Relaxed structures from a DFT study of interstitial C near the interface of Al2O3 on 4H-SiC(0001)

They can include metastable forms and reference structures, such as a clean host or a free molecule. Learned potentials proposed many of the starting structures, and made any amorphous part.

A periodic cell (Al50C76H4O81Si75, charge -2), relaxed in r2SCAN:
286
Lattice="11.0974 0 0 -0.4268 11.0892 0 0.2194 0.2714 24.2736" pbc="T T T"
C 8.174 0.758 0.103
C 10.302 3.042 0.198
C 7.305 3.72 0.2
C 4.288 4.448 0.155
C 6.469 6.651 0.173
C 0.432 8.205 0.207
C 5.572 9.604 0.202
C -0.354 11.079 0.208
C 5.176 1.498 0.321
C 2.254 2.317 0.291
C 1.275 5.178 0.285
C 3.424 7.523 0.254
C 8.643 8.881 0.267
C 9.447 5.96 0.395
C 2.601 10.47 0.404
Si 0.468 1.793 0.733
Si 4.737 6.185 0.731
Si 6.486 0.24 0.793
Si 8.606 2.492 0.761
Si 5.604 3.262 0.821
Si 1.682 6.979 0.788
Si 6.875 8.378 0.793
Si 9.001 10.648 0.825
Si 2.636 4.033 0.944
Si 7.723 5.434 0.854
Si 3.925 9.19 0.943
Si 0.878 9.864 0.926
Si 3.496 1.075 1.011
Si 10.682 4.693 0.965
Si 9.905 7.672 0.958
C 6.464 0.275 2.725
C 0.498 1.754 2.696
C 8.591 2.493 2.711
C 5.597 3.252 2.742
C 4.731 6.211 2.691
C 1.75 6.933 2.73
C 6.894 8.41 2.72
C 9.02 10.637 2.738
C 3.478 1.05 2.85
C 2.615 3.999 2.808
C 10.717 4.713 2.829
C 7.724 5.453 2.761
C 9.876 7.678 2.827
C 3.89 9.179 2.808
C 0.91 9.894 2.804
Si 1.754 0.537 3.404
Si 9.873 1.277 3.351
Si 6.888 2.008 3.354
Si 3.91 2.778 3.429
Si 0.903 3.476 3.398
Si 8.996 4.212 3.393
Si 6.014 4.978 3.368
Si 3.041 5.732 3.384
Si 0.058 6.443 3.421
Si 8.156 7.178 3.391
Si 5.182 7.92 3.368
Si 2.182 8.654 3.405
Si 10.291 9.41 3.409
Si 7.312 10.138 3.365
Si 4.342 10.892 3.42
C 1.756 0.535 5.299
C 9.87 1.279 5.27
C 6.875 2.009 5.274
C 3.899 2.762 5.317
C 0.91 3.481 5.298
C 9.004 4.225 5.295
C 6.016 4.976 5.281
C 3.041 5.718 5.294
C 0.058 6.447 5.313
C 8.155 7.186 5.294
C 5.174 7.92 5.282
C 2.185 8.657 5.303
C 10.291 9.414 5.3
C 7.304 10.139 5.276
C 4.322 10.884 5.309
Si 6.454 0.283 5.915
Si 3.465 1.03 5.924
Si 0.476 1.762 5.917
Si 8.578 2.502 5.908
Si 5.608 3.251 5.921
Si 2.615 3.991 5.926
Si 10.72 4.718 5.918
Si 7.726 5.463 5.914
Si 4.746 6.202 5.928
Si 1.762 6.937 5.937
Si 9.865 7.684 5.915
Si 6.876 8.417 5.919
Si 3.895 9.153 5.924
Si 0.905 9.894 5.92
Si 9.009 10.644 5.905
C 6.44 0.278 7.806
C 3.462 1.029 7.811
C 0.478 1.762 7.804
C 8.569 2.502 7.807
C 5.607 3.252 7.816
C 2.617 3.987 7.821
C 10.722 4.721 7.809
C 7.733 5.467 7.803
C 4.745 6.199 7.83
C 1.762 6.933 7.827
C 9.865 7.689 7.796
C 6.868 8.418 7.814
C 3.888 9.155 7.822
C 0.907 9.888 7.807
C 9.003 10.644 7.794
Si 8.134 0.77 8.435
Si 5.173 1.525 8.442
Si 2.187 2.264 8.444
Si 10.284 2.989 8.422
Si 9.44 5.969 8.434
Si 0.475 8.161 8.447
Si 8.577 8.916 8.435
Si 10.72 11.119 8.422
Si 7.305 3.759 8.462
Si 4.325 4.471 8.473
Si 1.335 5.208 8.46
Si 6.459 6.688 8.465
Si 3.466 7.434 8.471
Si 5.59 9.644 8.476
Si 2.609 10.394 8.451
C 8.105 0.762 10.329
C 5.163 1.533 10.316
C 10.271 2.982 10.302
C 9.458 5.99 10.306
C 0.482 8.152 10.343
C 8.571 8.924 10.314
C 10.718 11.107 10.305
C 2.186 2.27 10.352
C 7.312 3.777 10.38
C 4.326 4.459 10.391
C 1.338 5.194 10.367
C 6.467 6.681 10.359
C 3.458 7.432 10.373
C 5.575 9.633 10.391
C 2.603 10.404 10.35
Si 0.465 1.751 10.89
Si 8.556 2.486 10.867
Si 10.7 4.724 10.93
Si 0.9 9.877 10.944
Si 8.988 10.645 10.903
Si 6.382 0.276 11.01
Si 3.467 1.045 10.952
Si 5.619 3.228 11.018
Si 2.615 3.98 10.999
Si 7.796 5.517 11.037
Si 4.761 6.201 10.976
Si 1.752 6.911 10.985
Si 9.859 7.713 10.961
Si 6.875 8.405 11.008
Si 3.861 9.159 11.012
H 0.473 1.709 12.365
O 8.464 2.404 12.52
O 10.619 4.702 12.514
H 4.736 6.189 12.469
O 9.068 10.736 12.537
O 6.143 0.328 12.631
O 3.523 1.113 12.612
O 1.837 6.885 12.645
O 9.759 7.9 12.613
O 6.936 8.264 12.604
O 0.871 9.706 12.588
O 5.673 3.11 12.67
O 2.69 3.971 12.689
O 8.058 5.671 12.673
O 3.691 9.263 12.662
Al 8.146 7.454 13.59
Al 4.235 10.96 13.632
Al 9.556 1.094 13.716
Al 7.022 2.438 13.675
Al 9.36 4.254 13.654
Al 2.065 8.513 13.672
Al 10.198 9.467 13.678
Al 3.521 2.629 13.838
Al 2.538 5.399 13.996
O 10.274 2.697 14.094
O 10.492 11.19 14.372
O 7.935 1.063 14.573
O 7.762 3.82 14.581
O 8.75 8.923 14.627
O 4.717 1.593 14.735
O 1.987 1.807 14.705
O 2.727 10.211 14.667
O 2.882 7.068 14.762
O 0.514 8.825 14.763
O 3.8 4.244 14.858
Al 1.089 11.077 14.865
Al 0.618 2.886 15.038
O 1.194 4.607 14.979
O 9.748 5.349 15.036
O 5.228 10.309 15.139
O 7.596 6.866 15.239
Al 7.895 5.183 15.752
Al 6.665 11.188 15.755
Al 0.096 5.562 16.027
Al 3.886 9.577 16.111
Al 8.175 8.435 16.249
Al 4.682 1.381 16.486
Al 4.378 4.355 16.539
Al 2.828 7.168 16.537
O 10.909 2.447 16.577
O 0.955 6.957 16.625
Al 0.386 8.688 16.603
O 0.566 10.688 16.586
O 6.221 4.399 16.727
O 6.416 1.433 16.833
O 4.548 7.963 16.815
O 2.343 8.909 16.923
O 7.399 10.062 16.89
O 9.736 8.498 17.17
O 3.598 10.99 17.192
O 8.892 5.109 17.303
O 3.201 5.546 17.333
O 4.082 2.784 17.377
Al 0.239 1.051 17.578
Al 6.877 2.973 17.679
O 0.33 4.759 17.669
O 7.323 7.489 17.719
Al 10.045 3.599 17.77
Al 1.899 10.547 17.867
O 1.945 1.25 17.984
O 8.561 2.642 18.073
Al 5.644 7.815 18.196
Al 8.681 6.521 18.384
Al 1.844 5.178 18.527
O 9.704 11.195 18.498
O 0.647 9.142 18.628
Al 7.12 10.341 18.682
Al 3.202 2.081 18.931
O 5.551 9.529 18.874
Al 9.94 9.146 19.039
O 10.711 2.532 19.149
O 6.245 3.484 19.326
O 2.355 3.638 19.329
Al 9.195 1.415 19.386
O 5.388 6.453 19.443
O 9.877 7.261 19.435
O 7.422 0.847 19.501
O 4.758 1.134 19.505
O 8.204 9.339 19.606
O 1.725 6.552 19.712
Al 4.184 10.36 19.722
O 2.37 10.656 19.684
O 8.172 5.514 19.754
Al 1.72 8.369 19.83
Al 6.509 5.127 19.94
O 3.522 8.414 19.939
Al 0.951 2.931 20.25
Al 6.04 2.044 20.391
C 2.109 0.811 20.572
Al 4.323 7.068 20.801
O 0.464 4.558 20.873
Al 9.491 6.26 20.96
O 10.261 9.627 20.971
O 9.563 0.968 21.135
Al 8.514 9.175 21.399
Al 0.236 0.508 21.465
O 4.606 2.723 21.536
Al 1.369 5.955 21.47
O 1.525 8.844 21.543
O 4.415 10.32 21.506
O 3.424 5.685 21.582
O 8.225 7.365 21.639
O 5.646 7.862 21.748
O 7.264 2.299 21.781
O 6.453 5.108 21.77
O 10.965 6.967 21.831
O 0.493 2.318 21.863
Al 3.278 1.465 22.023
O 9.266 4.612 22.016
O 7.185 10.297 21.959
Al 2.905 9.602 22.244
Al 8.257 0.863 22.34
Al 7.686 3.925 22.502
Al 10.914 3.869 22.535
Al 4.021 4.198 22.529
Al 6.82 6.776 22.488
Al -0.058 8.738 22.506
Al 5.669 9.53 22.508
O 2.832 2.801 23.133
O 1.254 5.109 23.127
O 3.621 8.272 23.128
O 9.25 9.055 23.128
O -0.042 10.917 23.083
O 2.757 11.085 23.207
H 5.368 1.781 23.5
H 9.752 6.264 23.583

A periodic cell (Al50C76H4O81Si75, charge +1, net moment 1 μB), relaxed in r2SCAN:
286
Lattice="11.0974 0 0 -0.4268 11.0892 0 0.2194 0.2714 24.2736" pbc="T T T"
C 8.165 0.741 0.087
C 10.322 3.004 0.141
C 4.215 4.444 0.111
C 7.284 3.696 0.175
C 6.449 6.629 0.165
C 0.422 8.177 0.191
C 8.642 8.862 0.246
C 5.566 9.593 0.189
C -0.364 11.079 0.166
C 5.15 1.48 0.295
C 1.303 5.147 0.276
C 3.418 7.514 0.268
C 2.546 10.478 0.336
C 2.239 2.289 0.407
C 9.432 5.93 0.374
Si 8.596 2.475 0.745
Si 4.715 6.159 0.74
Si 6.467 0.229 0.789
Si 0.458 1.771 0.801
Si 5.56 3.25 0.776
Si 1.688 6.957 0.798
Si 6.86 8.352 0.794
Si 8.984 10.626 0.824
Si 10.686 4.669 0.924
Si 7.705 5.407 0.85
Si 3.914 9.184 0.934
Si 0.853 9.837 0.915
Si 3.496 1.043 1.032
Si 2.638 4.016 1.022
Si 9.89 7.638 0.958
C 6.456 0.269 2.716
C 0.479 1.742 2.725
C 8.589 2.486 2.69
C 5.577 3.245 2.715
C 4.719 6.201 2.693
C 1.741 6.923 2.73
C 6.887 8.402 2.713
C 9.014 10.629 2.727
C 10.716 4.699 2.796
C 7.713 5.439 2.752
C 9.865 7.665 2.818
C 3.877 9.182 2.797
C 0.894 9.885 2.787
C 3.472 1.025 2.863
C 2.608 3.993 2.856
Si 6.878 2.006 3.343
Si 1.746 0.522 3.42
Si 9.857 1.266 3.368
Si 3.907 2.76 3.445
Si 0.891 3.468 3.421
Si 8.992 4.203 3.386
Si 6.004 4.963 3.371
Si 3.036 5.727 3.412
Si 0.049 6.428 3.422
Si 8.145 7.163 3.397
Si 5.173 7.912 3.371
Si 2.173 8.647 3.409
Si 10.28 9.395 3.415
Si 7.303 10.129 3.369
Si 4.341 10.882 3.438
C 1.749 0.529 5.309
C 9.859 1.274 5.279
C 6.87 2.009 5.266
C 3.894 2.755 5.326
C 0.898 3.479 5.31
C 9 4.222 5.29
C 6.009 4.972 5.281
C 3.036 5.72 5.308
C 0.051 6.442 5.311
C 8.146 7.184 5.296
C 5.168 7.922 5.283
C 2.179 8.657 5.305
C 10.285 9.41 5.303
C 7.301 10.137 5.277
C 4.323 10.88 5.321
Si 6.454 0.286 5.929
Si 3.46 1.026 5.941
Si 0.467 1.759 5.933
Si 8.569 2.502 5.919
Si 5.603 3.25 5.929
Si 2.608 3.989 5.938
Si 10.71 4.717 5.931
Si 7.719 5.46 5.922
Si 4.741 6.204 5.939
Si 1.754 6.939 5.949
Si 9.857 7.682 5.927
Si 6.87 8.42 5.933
Si 3.891 9.154 5.94
Si 0.897 9.893 5.936
Si 9.002 10.643 5.922
C 6.446 0.285 7.823
C 3.46 1.029 7.826
C 0.475 1.762 7.818
C 8.564 2.507 7.82
C 5.603 3.255 7.82
C 2.612 3.99 7.829
C 10.715 4.724 7.817
C 7.729 5.47 7.812
C 4.744 6.208 7.837
C 1.759 6.937 7.837
C 9.861 7.692 7.81
C 6.867 8.427 7.832
C 3.888 9.161 7.839
C 0.905 9.889 7.821
C 9.004 10.648 7.813
Si 10.281 2.994 8.434
Si 10.72 11.121 8.447
Si 8.141 0.777 8.464
Si 5.172 1.531 8.453
Si 2.184 2.267 8.457
Si 7.296 3.765 8.476
Si 4.323 4.479 8.473
Si 1.326 5.213 8.469
Si 9.435 5.972 8.451
Si 6.456 6.697 8.479
Si 3.464 7.442 8.485
Si 0.471 8.164 8.462
Si 8.577 8.925 8.461
Si 5.59 9.657 8.499
Si 2.604 10.396 8.473
C 5.166 1.544 10.328
C 10.273 2.987 10.311
C 9.454 5.991 10.326
C 8.579 8.941 10.348
C 10.73 11.112 10.336
C 8.125 0.777 10.375
C 2.189 2.279 10.366
C 7.297 3.787 10.399
C 4.323 4.477 10.381
C 1.329 5.202 10.374
C 6.467 6.699 10.374
C 3.459 7.448 10.393
C 0.483 8.155 10.357
C 5.579 9.662 10.432
C 2.599 10.41 10.379
Si 0.469 1.762 10.912
Si 8.562 2.513 10.891
Si 6.403 0.312 11.032
Si 3.47 1.054 10.963
Si 5.596 3.246 11.023
Si 2.616 3.997 10.985
Si 10.695 4.721 10.954
Si 4.761 6.212 10.983
Si 1.753 6.913 10.988
Si 9.864 7.712 10.978
Si 6.881 8.421 11.031
Si 3.865 9.177 11.039
Si 0.901 9.869 10.976
Si 9.015 10.658 10.962
Si 7.787 5.526 11.054
H 0.48 1.729 12.39
O 8.468 2.507 12.55
O 10.595 4.647 12.54
H 4.73 6.185 12.479
O 3.563 1.133 12.628
O 9.783 7.883 12.633
O 6.946 8.291 12.628
O 0.872 9.651 12.633
O 9.174 10.76 12.607
O 6.203 0.459 12.679
O 5.572 3.117 12.7
O 2.727 4.02 12.666
O 8.038 5.669 12.694
O 1.843 6.876 12.653
O 3.696 9.314 12.7
Al 6.981 2.339 13.644
Al 9.298 4.151 13.63
Al 8.168 7.458 13.574
Al 4.244 11.018 13.632
Al 2.071 8.525 13.67
Al 10.291 9.432 13.733
Al 9.654 1.027 13.847
Al 3.693 2.74 13.762
Al 2.575 5.455 13.921
O 10.289 2.658 14.189
O 10.621 11.137 14.531
O 7.998 1.039 14.604
O 7.702 3.755 14.595
O 8.802 8.914 14.636
O 2.083 1.966 14.676
O 2.947 7.127 14.713
O 2.728 10.311 14.718
O 4.761 1.65 14.79
O 3.831 4.309 14.831
O 1.22 4.687 14.932
O 0.527 8.673 14.851
Al 1.649 0.25 14.987
Al 0.683 2.97 15.02
O 9.699 5.296 15.041
O 5.255 10.355 15.13
O 7.586 6.879 15.228
Al 7.82 5.174 15.677
Al 6.694 11.202 15.773
Al 0.079 5.576 15.929
Al 3.934 9.628 16.069
Al 8.19 8.399 16.218
Al 4.688 1.406 16.548
Al 4.362 4.372 16.511
Al 2.994 7.181 16.457
O 11.116 2.538 16.648
Al 0.427 8.447 16.624
O 6.163 4.416 16.684
O 1.125 6.812 16.726
O 1.411 0.21 16.823
O 4.605 8.039 16.791
O 2.355 8.895 16.826
O 6.425 1.439 16.872
O 7.449 10.042 16.872
O 9.782 8.42 17.145
O 8.678 5.002 17.283
O 3.291 5.616 17.279
O 3.648 10.98 17.277
O 4.066 2.807 17.464
Al 6.941 3.044 17.554
O 0.112 4.893 17.621
Al 9.969 3.629 17.666
O 7.344 7.49 17.727
Al 0.387 1.275 17.837
Al 2.018 10.336 17.833
O 8.579 2.554 17.997
Al 5.658 7.794 18.195
Al 1.709 5.448 18.27
Al 8.643 6.433 18.37
O 0.671 9.093 18.522
Al 7.177 10.236 18.634
O 9.885 11.236 18.578
O 5.602 9.508 18.902
Al 9.969 9.024 19.003
O 10.679 2.616 19.11
O 2.241 3.93 19.06
Al 9.254 1.405 19.335
O 1.924 1.518 19.258
Al 3.539 2.6 19.257
O 6.263 3.41 19.278
O 7.548 0.743 19.429
O 5.42 6.404 19.417
O 9.861 7.186 19.413
O 1.592 6.635 19.633
O 8.274 9.301 19.582
O 2.368 10.507 19.628
O 4.822 1.135 19.669
O 8.193 5.425 19.754
Al 1.767 8.398 19.808
O 3.559 8.369 19.799
Al 4.237 10.337 19.754
Al 6.518 5.069 19.937
Al 0.979 3.149 20.048
Al 6.356 1.843 20.159
C 1.987 0.461 20.337
Al 4.347 7.075 20.737
O 0.416 4.589 20.899
Al 9.491 6.167 20.952
O 10.268 9.554 20.965
O 9.565 1.033 21.138
O 3.556 2.989 21.097
Al 11.212 0.276 21.307
Al 1.37 6.014 21.377
Al 8.5 9.09 21.39
O 3.289 5.845 21.495
O 1.552 8.824 21.531
O 4.386 10.197 21.516
O 0.807 2.254 21.646
O 8.237 7.295 21.642
O 7.18 2.224 21.729
O 6.474 5.06 21.739
O 5.659 7.818 21.722
O 10.955 6.91 21.857
O 7.188 10.255 21.916
Al 2.598 1.568 21.968
O 9.269 4.487 21.993
Al 8.242 0.817 22.349
Al 2.906 9.576 22.327
Al 10.939 3.771 22.476
Al 7.653 3.871 22.483
Al 3.457 4.317 22.534
Al 6.804 6.713 22.482
Al -0.048 8.633 22.511
Al 5.668 9.476 22.506
O -0.055 11.025 23.031
O 1.502 5.021 23.078
O 9.265 9.061 23.109
O 2.609 11.114 23.128
O 3.644 8.241 23.152
O 2.807 2.721 23.287
H 5.261 1.717 23.477
H 9.716 6.243 23.562

A periodic cell (Al50C76H4O81Si75, charge -1, net moment 1 μB), relaxed in r2SCAN:
286
Lattice="11.0974 0 0 -0.4268 11.0892 0 0.2194 0.2714 24.2736" pbc="T T T"
C 8.175 0.757 0.116
C 0.056 0.005 0.232
C 10.323 3.032 0.197
C 7.313 3.713 0.223
C 4.301 4.437 0.189
C 6.494 6.634 0.215
C 0.44 8.199 0.216
C 5.583 9.6 0.196
C 5.182 1.49 0.334
C 1.287 5.176 0.282
C 3.434 7.494 0.283
C 8.654 8.873 0.273
C 2.612 10.451 0.336
C 2.263 2.307 0.367
C 9.46 5.953 0.41
Si 6.489 0.234 0.81
Si 0.474 1.79 0.783
Si 8.614 2.485 0.775
Si 5.613 3.25 0.847
Si 4.753 6.173 0.766
Si 1.693 6.975 0.813
Si 6.886 8.37 0.808
Si 8.998 10.643 0.845
Si 7.738 5.421 0.89
Si 3.928 9.179 0.929
Si 0.889 9.865 0.901
Si 3.505 1.045 1.018
Si 2.645 4.032 0.976
Si 10.698 4.692 0.981
Si 9.914 7.668 0.974
C 6.471 0.266 2.735
C 0.501 1.75 2.722
C 8.602 2.486 2.718
C 4.741 6.201 2.712
C 1.75 6.925 2.745
C 6.901 8.406 2.729
C 5.604 3.242 2.757
C 2.619 3.999 2.83
C 10.725 4.705 2.837
C 7.736 5.442 2.784
C 9.883 7.672 2.837
C 3.896 9.17 2.799
C 0.918 9.894 2.788
C 9.021 10.629 2.75
C 3.484 1.029 2.854
Si 1.759 0.526 3.413
Si 9.877 1.268 3.369
Si 6.896 1.999 3.363
Si 3.914 2.765 3.434
Si 0.909 3.471 3.419
Si 9.006 4.203 3.408
Si 6.023 4.969 3.385
Si 3.047 5.729 3.401
Si 0.062 6.437 3.436
Si 8.164 7.172 3.403
Si 5.187 7.916 3.373
Si 2.186 8.651 3.403
Si 10.3 9.405 3.412
Si 7.317 10.13 3.379
Si 4.349 10.879 3.426
C 1.759 0.528 5.306
C 9.874 1.272 5.282
C 6.884 2.003 5.277
C 3.903 2.754 5.319
C 0.911 3.476 5.311
C 9.011 4.218 5.305
C 6.023 4.97 5.289
C 3.045 5.715 5.303
C 0.06 6.44 5.322
C 8.159 7.182 5.301
C 5.179 7.919 5.283
C 2.188 8.654 5.303
C 10.299 9.409 5.304
C 7.311 10.134 5.284
C 4.329 10.878 5.312
Si 6.462 0.278 5.918
Si 3.47 1.023 5.926
Si 0.48 1.756 5.929
Si 8.584 2.496 5.918
Si 5.614 3.245 5.92
Si 2.618 3.985 5.928
Si 10.723 4.711 5.931
Si 7.732 5.457 5.92
Si 4.751 6.201 5.926
Si 1.764 6.934 5.939
Si 9.869 7.679 5.922
Si 6.881 8.413 5.922
Si 3.899 9.149 5.926
Si 0.909 9.889 5.927
Si 9.015 10.638 5.914
C 6.448 0.277 7.805
C 3.465 1.024 7.811
C 0.481 1.757 7.817
C 8.574 2.499 7.813
C 5.612 3.249 7.81
C 2.616 3.983 7.819
C 10.72 4.714 7.82
C 7.737 5.464 7.807
C 4.75 6.202 7.819
C 1.762 6.929 7.827
C 9.867 7.685 7.803
C 6.874 8.416 7.813
C 3.891 9.154 7.823
C 0.91 9.884 7.815
C 9.01 10.641 7.803
Si 8.143 0.77 8.441
Si 5.178 1.521 8.429
Si 2.192 2.257 8.446
Si 10.284 2.983 8.437
Si 4.327 4.475 8.445
Si 9.442 5.966 8.443
Si 8.581 8.913 8.441
Si 10.724 11.114 8.436
Si 7.312 3.756 8.46
Si 1.331 5.204 8.458
Si 6.462 6.688 8.46
Si 3.466 7.429 8.46
Si 0.476 8.156 8.45
Si 5.598 9.643 8.464
Si 2.611 10.393 8.454
C 8.117 0.766 10.337
C 5.172 1.536 10.301
C 10.267 2.971 10.321
C 4.323 4.471 10.344
C 9.454 5.984 10.316
C 0.481 8.145 10.345
C 8.573 8.924 10.32
C 10.725 11.101 10.323
C 2.194 2.265 10.358
C 7.314 3.779 10.382
C 1.326 5.19 10.364
C 6.465 6.685 10.35
C 3.455 7.426 10.36
C 5.584 9.64 10.373
C 2.606 10.405 10.359
Si 0.471 1.747 10.907
Si 8.549 2.486 10.906
Si 5.61 3.248 10.944
Si 10.688 4.712 10.945
Si 8.993 10.643 10.919
Si 6.402 0.283 10.986
Si 3.482 1.048 10.959
Si 2.618 3.988 10.956
Si 7.787 5.523 11.041
Si 4.761 6.202 10.955
Si 1.749 6.904 10.973
Si 9.856 7.707 10.965
Si 6.874 8.408 11.002
Si 3.874 9.15 10.968
Si 0.902 9.864 10.953
H 0.497 1.709 12.383
H 4.729 6.174 12.447
O 10.582 4.661 12.529
O 6.174 0.35 12.616
O 3.614 1.134 12.634
O 8.419 2.422 12.566
O 5.575 3.173 12.617
O 2.751 4.01 12.637
O 1.829 6.859 12.639
O 9.746 7.889 12.618
O 6.915 8.275 12.6
O 3.75 9.246 12.619
O 0.874 9.661 12.597
O 9.062 10.733 12.554
O 8.017 5.682 12.675
Al 4.247 10.824 13.49
Al 3.942 2.871 13.598
Al 8.121 7.439 13.572
Al 9.33 4.151 13.662
Al 1.994 8.495 13.689
Al 10.186 9.437 13.702
Al 9.552 1.062 13.758
Al 6.883 2.357 13.758
Al 2.539 5.444 13.933
O 10.3 2.65 14.145
O 10.513 11.15 14.38
O 7.942 1.032 14.618
O 7.713 3.78 14.584
O 8.717 8.908 14.627
O 2.694 10.18 14.583
O 5.081 1.923 14.661
O 3.892 4.393 14.748
O 2.875 7.111 14.732
O 2.056 1.781 14.826
O 0.457 8.719 14.784
Al 1.12 11.148 14.87
O 1.233 4.609 14.956
O 9.733 5.286 15.04
Al 0.687 2.862 15.052
O 5.171 10.394 15.094
O 7.578 6.845 15.231
Al 7.867 5.157 15.72
Al 6.641 11.186 15.785
Al 0.106 5.554 15.972
Al 3.831 9.639 16.053
Al 8.152 8.392 16.236
Al 4.675 1.467 16.311
Al 4.385 4.431 16.444
Al 2.86 7.21 16.492
O 10.975 2.425 16.629
Al 0.385 8.653 16.619
O 0.595 10.741 16.593
O 6.184 4.402 16.718
O 0.998 6.905 16.686
O 4.537 8.034 16.841
O 2.308 8.923 16.822
O 6.348 1.401 16.886
O 7.353 10.019 16.893
O 3.467 11.146 16.976
O 3.987 2.838 17.222
O 9.718 8.474 17.152
O 8.809 5.053 17.286
O 3.235 5.591 17.269
Al 0.224 0.983 17.587
O 0.266 4.763 17.626
Al 6.82 2.975 17.661
Al 9.965 3.593 17.694
O 7.306 7.43 17.725
Al 1.933 10.511 17.83
O 8.487 2.594 17.988
Al 5.646 7.801 18.219
O 1.847 1.139 18.37
Al 1.787 5.36 18.375
Al 8.628 6.423 18.398
O 9.613 11.28 18.521
O 0.582 9.137 18.615
Al 3.185 2.232 18.718
Al 7.153 10.317 18.684
O 5.562 9.504 18.901
Al 9.915 8.977 19.006
O 10.516 2.705 19.204
O 2.263 3.723 19.222
O 6.179 3.483 19.325
O 2.744 10.035 19.288
Al 9.108 1.492 19.378
O 9.874 7.162 19.395
O 7.334 0.824 19.531
O 4.576 1.242 19.499
O 5.393 6.479 19.529
O 1.752 6.644 19.637
O 8.188 9.251 19.586
Al 4.335 10.518 19.678
O 8.187 5.408 19.772
Al 1.826 8.531 19.833
Al 6.508 5.118 19.966
Al 0.77 3.28 20.086
Al 5.966 2.075 20.427
O 3.429 8.228 20.646
O 0.274 4.804 20.816
Al 9.632 6.161 20.942
O 10.159 9.597 20.945
Al 4.441 6.942 21.056
O 9.542 1.089 21.156
C 1.495 1.41 21.193
Al 1.451 6.033 21.422
Al 8.48 9.07 21.399
Al 10.649 11.278 21.391
O 1.396 9.23 21.5
O 4.531 10.412 21.454
O 4.581 2.671 21.587
O 3.424 5.543 21.602
O 8.324 7.265 21.631
O 0.775 2.594 21.731
O 7.234 2.314 21.785
O 6.45 5.116 21.797
O -0.026 7.057 21.81
O 5.778 7.882 21.857
O 7.265 10.307 21.951
Al 3.262 1.453 22.124
O 9.271 4.592 22.078
Al 3.036 9.394 22.077
Al 8.247 0.892 22.366
Al 7.677 3.919 22.532
Al -0.019 8.728 22.546
Al 5.749 9.589 22.501
Al 10.93 3.969 22.598
Al 4.015 4.138 22.603
Al 6.933 6.755 22.552
O 1.243 5.141 23.101
O 3.564 8.083 23.132
O 9.26 9.008 23.132
O -0.163 11.015 23.094
O 2.838 10.967 23.115
O 2.856 2.788 23.226
H 5.387 1.764 23.513
H 9.742 6.27 23.597
